{"compound": "Sb2SeS2", "space_group": "P21/m", "system": "NSP calculation", "method": "HSE06+D3", "ΔH_f [eV/atom]": -0.21}
{"compound": "Pr4Mg5Ge6", "space_group": "Cmc21", "method": "DFT-r2SCAN", "density [g/cm^3]": 5.18, "formation energy with respect to competing phases [meV atom⁻¹]": -19, "DOS at the Fermi level [per eV per atom]": 0.09}
{"compound": "ZrNbO4", "space_group": "C2/m", "method": "r2SCAN+rVV10", "volume per atom [Å³/atom]": 11.7}
{"compound": "kesterite-type Ag2ZnGeS4", "system": "temperature: 900, bands: hse06, carriers: electrons, doping: 19", "method": "strained cells' levels (r2SCAN, without spin-orbit coupling)", "electron deformation potential [eV]": 5.5}
{"compound": "Si2BP", "space_group": "I-42d", "system": "temperature: 300, mass of: B, mass: 28.0", "method": "Boltzmann equation in r2SCAN, with B's mass set to 28", "relative coherence contribution to the lattice thermal conductivity at 300 K (BTE, r2SCAN, one element's mass changed) [%]": 0.56, "relative weight of four-phonon processes in the scattering of heat-conducting phonons at 300 K after changing the mass of one atomic species (r2SCAN Boltzmann transport) [%]": 3.5, "mean free path Λ_50 at which the normalized cumulative κ_lat reaches 0.5 (r²SCAN BTE, one element's mass modified, T = 300 K) [nm]": 226.8, "r2SCAN phonon thermal conductivity in the a direction at 300 K from Boltzmann transport theory with one element's mass artificially altered [W/(m K)]": 128.08, "b-direction κ_ph at 300 K from the Peierls–Boltzmann equation at the r²SCAN level, with one element assigned a different atomic mass [W/(m K)]": 128.08, "lattice thermal conductivity along the c axis at 300 K (BTE, r2SCAN, one element's mass modified) [W/(m K)]": 125.73}
{"compound": "cubic RuSe2", "method": "DFT-r2SCAN", "density [g/cm^3]": 8.08, "formation energy with respect to competing phases [meV atom⁻¹]": -186, "cohesive energy (E_coh) [eV/atom]": 4.31, "measured": "density 8.25 g/cm³ (pyrite), cohesive energy 4.59 eV per atom (heats of formation)"}
{"compound": "ScHfZr4Ge4", "space_group": "P4/m", "method": "DFT-r2SCAN", "net spin moment [μB/atom]": 0.09}
{"compound": "MgPd6Ga", "space_group": "Cmmm", "method": "DFT-r2SCAN", "volume per atom [Å³/atom]": 15.0}
{"compound": "Li2MgSiS4", "space_group": "Pmn21", "method": "r2SCAN+rVV10", "ΔH_f [eV/atom]": -1.34}
{"compound": "Ca6N3IBr2", "space_group": "P-3m1", "method": "Boltzmann equation in r2SCAN", "relative coherence contribution to the lattice thermal conductivity at 300 K (BTE, r2SCAN) [%]": 4.52, "κ_L,max/κ_L,min at 300 K (r2SCAN, BTE)": 2.16, "κ_lat along the lowest-conductivity axis (T = 300 K, BTE, r²SCAN) [W/(m K)]": 2.46, "average phonon linewidth-to-frequency ratio at 300 K from the Boltzmann transport equation with r2SCAN [%]": 2.77, "mean κ_lat at T = 300 K obtained by solving the phonon Boltzmann equation with r2SCAN force constants [W/(m K)]": 4.36, "direction-averaged κ_L (r2SCAN, 300 K, 20 nm grains) [W/(m K)]": 2.46}
{"compound": "Sr2MgGe2O7 melilite", "method": "r2SCAN with independent particles and HSE06's gap, at long wavelengths", "zero-frequency birefringence at the independent-particle level": 0.040, "independent-particle refractive index in the long-wavelength limit": 1.68}
{"compound": "Sc5Sb3Te2", "space_group": "Immm", "method": "r2SCAN+rVV10", "bulk modulus B_0 [GPa]": 70}